Calculated properties

Formula; Case; Theory; Remark; Result
reaction Ir(C2H4)2(Cp)* + O* → Ir(cyclo[CCHCHCHCH])(C2H4)2* + OH* on Ir(211); -; harmonic transition-state theory on r2SCAN+rVV10//rev-vdW-DF2; "the same calculation in rev-vdW-DF2 missed its lab check on barriers; an adsorbate's ring lies on the surface, and has nearly left its metal; the barrier may be too low, as DFT didn't follow the whole path; the barrier may be far too high, as the path may not begin at the reactant's lowest pose"; "base-10 logarithm of the per-site forward rate constant in s⁻¹ at 200 °C and unit coverages -8.7; base-10 logarithm of the per-site forward rate constant in s⁻¹ at 300 °C and unit coverages -5.0; base-10 logarithm of the per-site forward rate constant in s⁻¹ at 400 °C and unit coverages -2.3; log10 of the reverse reaction rate per site in s⁻¹ at unit coverages and 300 °C -9.7"
reaction Si2H6* → SiH3SiH2* + H* on Ni-terminated δ-Ni2Si(100) (axes b < a < c) precovered with 5.7 Cl per nm²; slab cell with a surface area of 1.05 nm²; harmonic transition-state theory on r2SCAN+rVV10//rev-vdW-DF2; "the same calculation in rev-vdW-DF2 missed its lab check on clean surfaces' barriers; the layer rearranges into a higher form than its reference, and a lower one may exist; it may split as it lands; the barrier may be too high, as the path starts above the reactants' lowest state; the saddle has no imaginary mode on a rigid slab"; "log10(k_1/s⁻¹), forward step, T = 200 °C 8.7; log10(k_1/s⁻¹), forward step, T = 300 °C 9.3; log10(k_1/s⁻¹), forward step, T = 400 °C 9.6"
conversion of adsorbed CH3OH to adsorbed CH3O plus adsorbed hydrogen on Ru(0001) covered beforehand by 1.3 DMPD per nm²; 1.59 nm² cell, dmpd: 2,4-dimethylpentadienyl; harmonic transition-state theory on RPBE//rev-vdW-DF2; -; "log10(k_1/s⁻¹), forward step, T = 200 °C 7.9; log10(k_1/s⁻¹), forward step, T = 300 °C 8.7; log10(k_1/s⁻¹), forward step, T = 400 °C 9.3; log10 of the reverse reaction rate per site in s⁻¹ at unit coverages and 300 °C 4.6"
reaction Mo(N(CH3)2)4* → Mo(N(CH3)2)3* + N(CH3)2* on Mo(321) precovered with 5.4 CH3 per nm²; slab cell with a surface area of 1.67 nm²; harmonic transition-state theory on optB88-vdW//rev-vdW-DF2; "the same calculation in rev-vdW-DF2 missed its lab check on clean surfaces' barriers; the layer rearranges into a higher form than its reference, and a lower one may exist; the search may have missed a lower arrangement of the layer; may be too fast, as any rise to the separated fragments isn't counted"; "log10(k_1/s⁻¹), forward step, T = 200 °C 11.7; log10(k_1/s⁻¹), forward step, T = 300 °C 11.9; log10(k_1/s⁻¹), forward step, T = 400 °C 12.0; log10 of the unblocked reaction probability per gas-surface encounter at 300 °C (no blocking by the layer) 0.0"
Si3H8_ad → SiH3SiH2_ad + SiH3_ad on Co-precovered CoSi2(111) (Si-term., 5.4 Co_ad/nm²); slab cell with a surface area of 1.12 nm²; harmonic transition-state theory on RPBE//rev-vdW-DF2; "a pose with a barely broken bond is lower; an adsorbed state may be short-lived; it may split as it lands; the program warned about an electronic state; the path may rise further; only an estimate, as no saddle converged"; "log10(k_1/s⁻¹), forward step, T = 200 °C 8.7; log10(k_1/s⁻¹), forward step, T = 300 °C 9.5; log10(k_1/s⁻¹), forward step, T = 400 °C 10.0"
the reaction Rh(CH2CHCH2)(CO)2* → Rh(CO)2* + CH2CHCH2* on Rh(111) precovered with 6.0 NH per nm²; 1.01 nm² cell; harmonic transition-state theory on rev-vdW-DF2; "this method missed its lab check on clean surfaces' barriers; the layer rearranges into a higher form than its reference, and a lower one may exist; the barrier may be too high, as the path starts above the reactants' lowest state; DFT didn't follow the whole path; may be too fast, as any rise to the separated fragments isn't counted"; "log10(k_1/s⁻¹), forward step, T = 200 °C -1.5; log10(k_1/s⁻¹), forward step, T = 300 °C 0.9; log10(k_1/s⁻¹), forward step, T = 400 °C 2.5"
the reaction MoF5* → MoF4* + F* on Si-terminated tetragonal MoSi2(112) precovered with 6.5 CH3 per nm²; 1.24 nm² cell; harmonic transition-state theory on optB88-vdW//rev-vdW-DF2; "the same calculation in rev-vdW-DF2 missed its lab check on clean surfaces' barriers; the surface itself rearranges; the layer rearranges into a higher form than its reference, and a lower one may exist; the layer has a lower arrangement that the search missed; the saddle has no imaginary mode on a rigid slab; may include a further rebuilding of the surface; may be too fast, as any rise to the separated fragments isn't counted"; "log10(k_1/s⁻¹), forward step, T = 200 °C 9.3; log10(k_1/s⁻¹), forward step, T = 300 °C 9.8; log10(k_1/s⁻¹), forward step, T = 400 °C 10.2"
the reaction Rh(CH2CHCH2)(CO)2* → Rh(CH2CCH2)(CO)2* + H* on Si-terminated MnP-type RhSi(011) (axes b < a < c) precovered with 7.6 CH3 per nm²; 1.58 nm² cell; harmonic transition-state theory on rev-vdW-DF2; "this method missed its lab check on clean surfaces' barriers; the layer rearranges into a higher form than its reference, and a lower one may exist; the barrier may be far too high, as the path may not begin at the reactant's lowest pose; the search may have missed a lower arrangement of the layer; the barrier may be too low, as DFT didn't follow the whole path; may be too fast, as any rise to the separated fragments isn't counted"; "log10(k_1/s⁻¹), forward step, T = 200 °C -5.6; log10(k_1/s⁻¹), forward step, T = 300 °C -2.1; log10(k_1/s⁻¹), forward step, T = 400 °C 0.4"
the reaction Hf(CH3O)(MeCp)2(CH3)* → Hf(CH3O)(MeCp)2* + CH3* on Si-terminated HfSi(210) (axes b < c < a); -; harmonic transition-state theory on rev-vdW-DF2; this method missed its lab check on barriers; "log10(k_1/s⁻¹), forward step, T = 200 °C 6.4; log10(k_1/s⁻¹), forward step, T = 300 °C 7.6; log10(k_1/s⁻¹), forward step, T = 400 °C 8.4; log10 of the reverse reaction rate per site in s⁻¹ at unit coverages and 300 °C 4.3; log10 of the reactive uptake coefficient per gas-surface collision at T = 300 °C 0.0"
reaction Ni(tmeda)Cl2* → Ni(CH3N(CH2)CH2CH2N(CH3)CH3)Cl2* + H* on Ni/Si-terminated NiSi(111) precovered with 2.6 N(CH3)2 per nm²; 1.54 nm² cell, tmeda: tetramethylethylenediamine; harmonic transition-state theory on optB88-vdW//rev-vdW-DF2; "the same calculation in rev-vdW-DF2 missed its lab check on clean surfaces' barriers; an adsorbed state may be short-lived; the barrier may be too low, as DFT didn't follow the whole path; may be too fast, as any rise to the separated fragments isn't counted"; "log10(k_1/s⁻¹), forward step, T = 200 °C 1.4; log10(k_1/s⁻¹), forward step, T = 300 °C 3.5; log10(k_1/s⁻¹), forward step, T = 400 °C 5.0"
the reaction Al(CH3CH(CH2)CH3)3* → Al(CH3CH(CH2)CH3)2* + CH3CH(CH2)CH3* on Al/Ni-terminated NiAl(110) precovered with 1.8 dmap per nm²; 1.64 nm² cell, dmap: 1-dimethylamino-2-propoxide; harmonic transition-state theory on optB88-vdW//rev-vdW-DF2; "the same calculation in rev-vdW-DF2 missed its lab check on clean surfaces' barriers; the layer rearranges into a higher form than its reference, and a lower one may exist; the search may have missed a lower arrangement of the layer; may be too fast, as any rise to the separated fragments isn't counted"; "log10(k_1/s⁻¹), forward step, T = 200 °C 4.1; log10(k_1/s⁻¹), forward step, T = 300 °C 5.2; log10(k_1/s⁻¹), forward step, T = 400 °C 6.0"
reaction Hf(N(CH3)2)3(NH2)* + H* → Hf(N(CH3)2)2(NH2)* + HN(CH3)2* on Hf/N-terminated HfN(100); -; harmonic transition-state theory on optB88-vdW//rev-vdW-DF2; "the same calculation in rev-vdW-DF2 missed its lab check on barriers; a much lower path may exist"; "base-10 logarithm of the per-site forward rate constant in s⁻¹ at 200 °C and unit coverages -13.7; base-10 logarithm of the per-site forward rate constant in s⁻¹ at 300 °C and unit coverages -9.0; base-10 logarithm of the per-site forward rate constant in s⁻¹ at 400 °C and unit coverages -5.7; log10 of the reverse reaction rate per site in s⁻¹ at unit coverages and 300 °C 3.1"
elementary step W(CH3)6* → W(CH3)5* + CH3* on the Si-terminated tetragonal WSi2(112) slab bearing 7.2 H per nm²; slab cell with a surface area of 1.24 nm²; harmonic transition-state theory on optB88-vdW//rev-vdW-DF2; "the same calculation in rev-vdW-DF2 missed its lab check on clean surfaces' barriers; may be too fast, as any rise to the separated fragments isn't counted"; "log10(k_1/s⁻¹), forward step, T = 200 °C 4.5; log10(k_1/s⁻¹), forward step, T = 300 °C 6.0; log10(k_1/s⁻¹), forward step, T = 400 °C 7.1"
the reaction Zr(CH3)2Cp2* → Zr(CH2)(CH3)Cp2* + H* on Si-terminated ZrSi2(021) (axes c < a < b); -; harmonic transition-state theory on r2SCAN+rVV10//rev-vdW-DF2; the same calculation in rev-vdW-DF2 missed its lab check on barriers; "log10(k_1/s⁻¹), forward step, T = 200 °C 6.2; log10(k_1/s⁻¹), forward step, T = 300 °C 7.3; log10(k_1/s⁻¹), forward step, T = 400 °C 8.0; log10 of the reverse reaction rate per site in s⁻¹ at unit coverages and 300 °C -1.9; log10 of the reactive uptake coefficient per gas-surface collision at T = 300 °C -0.1"
dissociation of adsorbed cyclo[C(CH3)(SiCl)CHCHCHCH] into adsorbed MeCp and SiCl on the Si-terminated (011) surface of PtSi (lattice parameters b < a < c); -; harmonic transition-state theory on r2SCAN+rVV10//rev-vdW-DF2; "the same calculation in rev-vdW-DF2 missed its lab check on barriers; the surface itself rearranges"; "log10(k_1/s⁻¹), forward step, T = 200 °C 6.9; log10(k_1/s⁻¹), forward step, T = 300 °C 8.1; log10(k_1/s⁻¹), forward step, T = 400 °C 8.9"
reaction Ta(NH2)(Cp)* → TaCp(NH)* + H* on N-terminated ε-TaN(10-11); -; harmonic transition-state theory on RPBE//rev-vdW-DF2; the barrier may be too low, as DFT didn't follow the whole path; "log10(k_1/s⁻¹), forward step, T = 200 °C 9.3; log10(k_1/s⁻¹), forward step, T = 300 °C 9.9; log10(k_1/s⁻¹), forward step, T = 400 °C 10.4; log10 of the reverse reaction rate per site in s⁻¹ at unit coverages and 300 °C 0.0"